Compound & System & Theory & Remark & Result \\
\hline
amorphous InGaZnO$_{4}$ with a low mass density of 5.24 g cm⁻³ & In atom (bonded to 5 O at 2.03 to 2.29 Å), defect-free, quenched sample 1 & r²SCAN with semicore states & such values missed their lab check, which had only other elements; a learned potential made the glass & quadrupole coupling C_Q of ¹¹⁵In -243 MHz \\
amorphous InGaO_x (In/Ga = 3/1) & In atom (with a share of the trapped electrons; neighbours O at 2.06, 2.13, 2.23 and 2.27 Å; nearest metal In at 2.71 Å; 2.03 Å from the defect) at an O vacancy holding one H (charge -1; as H on metal; the missing O was bonded to 2 In and 1 Ga; nearest metals In at 2.0 Å, In at 2.0 Å, In at 3.4 Å, In at 3.4 Å and In at 3.5 Å) & HSE06 on r²SCAN geometries & such values missed their lab check, which had only other elements; a learned potential made the glass; metals trap two of the electrons, and in HSE06 such forms are almost never as stable as charge +1 & quadrupole coupling C_Q of ¹¹⁵In 342 MHz; field-gradient asymmetry η 0.83 \\
a-InGaZnO (In:Ga:Zn = 2:1:1) & In atom (bonded to 6 O; 3.91 Å from the defect) at an O vacancy (charge 0; the missing O was bonded to 1 In, 1 Ga and 1 Zn; nearest metals Ga at 1.4 Å, In at 1.8 Å, Zn at 2.0 Å, In at 3.6 Å and In at 3.8 Å) & r²SCAN & such values missed their lab check, which had only other elements; a learned potential made the glass & quadrupole coupling C_Q of ¹¹⁵In -108 MHz; field-gradient asymmetry η 0.88 \\
a-InGaZnO (In:Ga:Zn = 2:1:2) & In atom (bonded to 5 O; 2.50 Å from the defect) at interstitial H (charge +1; as a hydroxyl; nearest metals In at 2.5 Å, Ga at 2.7 Å, In at 2.7 Å, In at 2.9 Å and Ga at 2.9 Å) & r²SCAN & such values missed their lab check, which had only other elements; a learned potential made the glass & quadrupole coupling C_Q of ¹¹⁵In -302 MHz; field-gradient asymmetry η 0.83 \\
In$_{2}$O$_{3}$ with an amorphous structure & In atom (bonded to 6 O at 2.11 to 2.32 Å), defect-free, quenched sample 2 & r²SCAN & such values missed their lab check, which had only other elements; a learned potential made the glass & quadrupole coupling C_Q of ¹¹⁵In 246 MHz; field-gradient asymmetry η 0.31 \\
a-InGaZnO (In:Ga:Zn = 2:1:3) & In atom (bonded to 5 O; 3.25 Å from the defect) at interstitial H (charge +1; as a hydroxyl; nearest metals In at 2.3 Å, Zn at 2.5 Å, In at 2.6 Å, Zn at 3.0 Å and In at 3.1 Å) & HSE06 on r²SCAN geometries & such values missed their lab check, which had only other elements; a learned potential made the glass & quadrupole coupling C_Q of ¹¹⁵In -175 MHz \\
a-InGaZnO (In:Ga:Zn = 10:1:1) & In atom (bonded to 5 O at 2.07 to 2.17 Å) (the higher in coupling of 2 such), defect-free, quenched sample 2 & LAK on r²SCAN geometries & such values missed their lab check, which had only other elements; a learned potential made the glass & quadrupole coupling C_Q of ¹¹⁵In 243 MHz \\
a-InGaZnO (In:Ga:Zn = 4:1:1) & In atom (bonded to 6 O; to 5 O without the defect; 2.34 Å from the defect) at interstitial H (charge -1; as a hydroxyl; nearest metals In at 2.3 Å, Zn at 2.4 Å, In at 2.5 Å, Zn at 2.5 Å and In at 2.7 Å) & HSE06 on r²SCAN geometries & such values missed their lab check, which had only other elements; a learned potential made the glass; it may ionize in a larger cell; metals trap two of the electrons, and in HSE06 such forms are almost never as stable as charge +1; the sign means little, as η is near 1 & quadrupole coupling C_Q of ¹¹⁵In -257 MHz \\
amorphous InGaO_x (In/Ga = 2/1) & In atom (bonded to 6 O; to 7 O without the defect; 2.64 Å from the defect) at an O vacancy (charge 0; the missing O was bonded to 4 In; nearest metals In at 1.9 Å, In at 2.1 Å, In at 2.2 Å, In at 2.6 Å and In at 3.6 Å) & r²SCAN & such values missed their lab check, which had only other elements; a learned potential made the glass; it may ionize in a larger cell & quadrupole coupling C_Q of ¹¹⁵In -229 MHz; field-gradient asymmetry η 0.80 \\
amorphous InGaO_x (In/Ga = 1/1) & In atom (neighbours O at 2.13, 2.22, 2.30, 2.36, 2.36 and 2.54 Å; H at 1.95 Å; nearest metal Ga at 3.19 Å; 1.95 Å from the defect) at an O vacancy holding two H (charge 0; as two H on metals; the missing O was bonded to 1 In and 2 Ga; nearest metals Ga at 1.9 Å, Ga at 2.0 Å, In at 2.2 Å, In at 3.2 Å and Ga at 3.2 Å) & LAK on r²SCAN geometries & such values missed their lab check, which had only other elements; a learned potential made the glass & quadrupole coupling C_Q of ¹¹⁵In -194 MHz; field-gradient asymmetry η 0.27 \\
amorphous In-Zn oxide (In:Zn = 1:2) & In atom (bonded to 6 O; 3.23 Å from the defect) at interstitial H (charge -1; as H on metal; nearest metals Zn at 1.7 Å, Zn at 1.7 Å, Zn at 1.8 Å, Zn at 2.8 Å and In at 3.2 Å) & HSE06 on r²SCAN geometries & such values missed their lab check, which had only other elements; a learned potential made the glass; it may ionize in a larger cell; usually not the lowest form at this charge & quadrupole coupling C_Q of ¹¹⁵In -94 MHz \\
a-InGaZnO (In:Ga:Zn = 1:2:1) & In atom (with a share of the trapped electrons; neighbours O at 2.09, 2.12 and 2.21 Å; nearest metal Ga at 2.56 Å; 6.19 Å from the defect) at interstitial H (charge -1; as a hydroxyl; nearest metals Zn at 2.3 Å, Ga at 2.4 Å, Zn at 2.9 Å, In at 2.9 Å and Ga at 3.0 Å) & r²SCAN & such values missed their lab check, which had only other elements; a learned potential made the glass; metals trap two of the electrons, and in HSE06 such forms are almost never as stable as charge +1; includes a lasting rearrangement of the glass & quadrupole coupling C_Q of ¹¹⁵In -394 MHz; field-gradient asymmetry η 0.56 \\
a-InGaZnO (In:Ga:Zn = 5:1:3) & In atom (bonded to 5 O at 2.06 to 2.30 Å), defect-free, quenched sample 1 & r²SCAN & such values missed their lab check, which had only other elements; a learned potential made the glass & quadrupole coupling C_Q of ¹¹⁵In -231 MHz; field-gradient asymmetry η 0.59 \\
amorphous InZnO_x (In/Zn = 2/1) & In atom (bonded to 4 O; 3.65 Å from the defect) at interstitial H (charge -1; as H on metal; nearest metals In at 1.8 Å, In at 1.9 Å, Zn at 2.9 Å, In at 3.0 Å and Zn at 3.4 Å) & LAK on r²SCAN geometries & such values missed their lab check, which had only other elements; a learned potential made the glass; usually not the lowest form at this charge & quadrupole coupling C_Q of ¹¹⁵In -202 MHz \\
amorphous In-Ga-Zn oxide (In:Ga:Zn = 1:1:2) & In atom (bonded to 5 O at 2.06 to 2.22 Å), defect-free, quenched sample 4 & LAK on r²SCAN geometries & such values missed their lab check, which had only other elements; a learned potential made the glass & quadrupole coupling C_Q of ¹¹⁵In -265 MHz \\
amorphous InZnO_x (In/Zn = 1/1) & In atom (neighbours O at 2.06, 2.16, 2.27 and 2.36 Å; H at 1.83 and 2.04 Å; nearest metal Zn at 3.38 Å; 1.83 Å from the defect) at an O vacancy holding two H (charge 0; as two H on metals; the missing O was bonded to 4 In; nearest metals In at 2.1 Å, In at 2.1 Å, In at 2.3 Å, In at 2.5 Å and In at 3.5 Å) & LAK on r²SCAN geometries & such values missed their lab check, which had only other elements; a learned potential made the glass; includes a lasting rearrangement of the glass & quadrupole coupling C_Q of ¹¹⁵In -293 MHz; field-gradient asymmetry η 0.57 \\